* amorphous oxide of Ga and Zn in the atomic ratio 1:2, Ga atom (bonded to 4 O at 1.81 to 1.88 Å) (the higher in coupling of 2 such), defect-free, melt-quenched sample 3: r2SCAN with semicore states (remark: such values missed their lab check; a learned potential made the glass) C_Q (e²qQ/h) of ⁷¹Ga 12.8 MHz
* amorphous oxide of Ga and Zn in the atomic ratio 5:1, Ga atom (bonded to 6 O at 1.91 to 2.10 Å), defect-free, melt-quenched sample 3: LAK on r2SCAN geometries (remark: such values missed their lab check; a learned potential made the glass) C_Q (e²qQ/h) of ⁷¹Ga 17.1 MHz
* non-crystalline In–Ga–Zn oxide with [In]:[Ga]:[Zn] = 2:3:1, Ga atom (bonded to 5 O; to 4 O without the defect; 3.67 Å from the defect) at interstitial H (charge -1; as H on metal; nearest metals Zn at 1.6 Å, Ga at 1.7 Å, Ga at 3.2 Å, Ga at 3.5 Å and Zn at 3.6 Å): LAK on r2SCAN geometries (remark: such values missed their lab check; a learned potential made the glass; usually not the lowest form at this charge) C_Q (e²qQ/h) of ⁷¹Ga -10.5 MHz
* am-Ga₂O₃, Ga atom (bonded to 4 O; 3.85 Å from the defect) at an O vacancy (charge +2; the missing O was bonded to 3 Ga; nearest metals Ga at 1.9 Å, Ga at 2.4 Å, Ga at 2.7 Å, Ga at 3.0 Å and Ga at 3.2 Å): r2SCAN (remark: such values missed their lab check; a learned potential made the glass) C_Q (e²qQ/h) of ⁷¹Ga 14.5 MHz, asymmetry parameter of the nuclear quadrupole interaction 0.80
* amorphous oxide of Ga and Zn in the atomic ratio 2:1, Ga atom (neighbours O at 1.90, 1.91, 1.94, 1.94 and 1.94 Å; nearest metal Ga at 2.88 Å; 2.41 Å from the defect) at interstitial H (charge +1; as a hydroxyl; nearest metals Zn at 2.3 Å, Ga at 2.4 Å, Ga at 2.9 Å, Zn at 3.0 Å and Ga at 3.1 Å): LAK on r2SCAN geometries (remark: such values missed their lab check; a learned potential made the glass; includes a lasting rearrangement of the glass) C_Q (e²qQ/h) of ⁷¹Ga -12.7 MHz, asymmetry parameter of the nuclear quadrupole interaction 0.75
* non-crystalline In–Ga–Zn oxide with [In]:[Ga]:[Zn] = 2:1:3, Ga atom (bonded to 4 O; 2.91 Å from the defect) at an O vacancy holding one H (charge -1; as H on metal; the missing O was bonded to 2 In and 2 Zn; nearest metals In at 1.4 Å, In at 2.3 Å, Zn at 2.4 Å, Zn at 3.1 Å and Zn at 3.1 Å): LAK on r2SCAN geometries (remark: such values missed their lab check; a learned potential made the glass; it may ionize in a larger cell; metals trap two of the electrons, and in HSE06 such forms are almost never as stable as charge +1) C_Q (e²qQ/h) of ⁷¹Ga 19.5 MHz
* non-crystalline In–Ga–Zn oxide with [In]:[Ga]:[Zn] = 1:4:1, Ga atom (bonded to 4 O; 2.69 Å from the defect) at an O vacancy holding one H (charge -1; as H on metal; the missing O was bonded to 2 Ga and 1 Zn; nearest metals Ga at 1.5 Å, Ga at 1.5 Å, Zn at 2.1 Å, Zn at 3.5 Å and Zn at 3.6 Å): LAK on r2SCAN geometries (remark: such values missed their lab check; a learned potential made the glass; metals trap two of the electrons, and in HSE06 such forms are almost never as stable as charge +1) C_Q (e²qQ/h) of ⁷¹Ga 21.8 MHz
* amorphous oxide of In and Ga in the atomic ratio 1:5, Ga atom (bonded to 4 O; 3.14 Å from the defect) at an O vacancy holding one H (charge -1; as H on metal; the missing O was bonded to 1 In and 2 Ga; nearest metals Ga at 1.7 Å, In at 1.9 Å, Ga at 2.1 Å, Ga at 3.1 Å and Ga at 3.6 Å): r2SCAN (remark: such values missed their lab check; a learned potential made the glass; metals trap two of the electrons, and in HSE06 such forms are almost never as stable as charge +1; the sign means little, as η is near 1) C_Q (e²qQ/h) of ⁷¹Ga -17.1 MHz, asymmetry parameter of the nuclear quadrupole interaction 0.99
* amorphous In-Ga oxide (In:Ga = 1:2), Ga atom (bonded to 4 O; 3.16 Å from the defect) at interstitial H (charge -1; as H on metal; nearest metals In at 1.9 Å, In at 2.0 Å, Ga at 3.2 Å, Ga at 3.2 Å and In at 3.5 Å): HSE06 on r2SCAN geometries (remark: such values missed their lab check; a learned potential made the glass; usually not the lowest form at this charge; includes a lasting rearrangement of the glass; the sign means little, as η is near 1) C_Q (e²qQ/h) of ⁷¹Ga -14.2 MHz
* non-crystalline In–Ga–Zn oxide with [In]:[Ga]:[Zn] = 2:1:1, Ga atom (bonded to 4 O; 3.42 Å from the defect) at an O vacancy (charge +2; the missing O was bonded to 2 Ga and 1 Zn; nearest metals Ga at 1.8 Å, Zn at 1.9 Å, Ga at 2.7 Å, Ga at 2.7 Å and Ga at 3.4 Å): HSE06 on r2SCAN geometries (remark: such values missed their lab check; a learned potential made the glass) C_Q (e²qQ/h) of ⁷¹Ga 12.1 MHz
* amorphous oxide of In and Ga in the atomic ratio 2:1, Ga atom (neighbours O at 1.87, 1.88, 1.89 and 1.89 Å; nearest metal In at 2.90 Å; 2.15 Å from the defect) at an O vacancy (charge +2; the missing O was bonded to 1 In and 2 Ga; nearest metals Ga at 2.1 Å, Ga at 2.2 Å, In at 2.3 Å, Ga at 3.2 Å and In at 3.5 Å): HSE06 on r2SCAN geometries (remark: such values missed their lab check; a learned potential made the glass) C_Q (e²qQ/h) of ⁷¹Ga 30.1 MHz, asymmetry parameter of the nuclear quadrupole interaction 0.42
* non-crystalline In–Ga–Zn oxide with [In]:[Ga]:[Zn] = 3:1:1, Ga atom (bonded to 5 O at 1.89 to 2.08 Å), defect-free, melt-quenched sample 7: r2SCAN with semicore states (remark: such values missed their lab check; a learned potential made the glass) C_Q (e²qQ/h) of ⁷¹Ga 9.2 MHz
* non-crystalline In–Ga–Zn oxide with [In]:[Ga]:[Zn] = 1:3:6, Ga atom (bonded to 4 O; 3.77 Å from the defect) at an O vacancy with one H 2.9 Å away (charge -1; as H on metal; the missing O was bonded to 1 Ga and 2 Zn; the metals nearest to the vacant site are Ga at 1.5 Å, Zn at 1.7 Å, Zn at 1.8 Å, Zn at 2.7 Å and Ga at 3.3 Å): HSE06 on r2SCAN geometries (remark: such values missed their lab check; a learned potential made the glass; metals trap two of the electrons, and in HSE06 such forms are almost never as stable as charge +1) C_Q (e²qQ/h) of ⁷¹Ga -19.1 MHz
* amorphous oxide of In and Ga in the atomic ratio 1:1, Ga atom (neighbours O at 1.82, 1.83, 1.88 and 1.90 Å; nearest metal Ga at 2.84 Å; 2.56 Å from the defect) at interstitial H (charge +1; as a hydroxyl; nearest metals Ga at 2.4 Å, Ga at 2.5 Å, Ga at 2.5 Å, Ga at 2.6 Å and In at 3.2 Å): LAK on r2SCAN geometries (remark: such values missed their lab check; a learned potential made the glass) C_Q (e²qQ/h) of ⁷¹Ga 18.6 MHz, asymmetry parameter of the nuclear quadrupole interaction 0.44
* amorphous oxide of Ga and Zn in the atomic ratio 1:1, Ga atom (bonded to 4 O; 3.48 Å from the defect) at an O vacancy holding two H (charge 0; as two H on metals; the missing O was bonded to 2 Ga and 1 Zn; nearest metals Ga at 1.7 Å, Ga at 2.0 Å, Zn at 2.4 Å, Zn at 3.0 Å and Zn at 3.3 Å): r2SCAN (remark: such values missed their lab check; a learned potential made the glass) C_Q (e²qQ/h) of ⁷¹Ga 16.3 MHz, asymmetry parameter of the nuclear quadrupole interaction 0.62
* non-crystalline In–Ga–Zn oxide with [In]:[Ga]:[Zn] = 1:2:1, Ga atom (bonded to 4 O at 1.82 to 1.91 Å), defect-free, melt-quenched sample 8: r2SCAN with semicore states (remark: such values missed their lab check; a learned potential made the glass; the sign means little, as η is near 1) C_Q (e²qQ/h) of ⁷¹Ga -10.8 MHz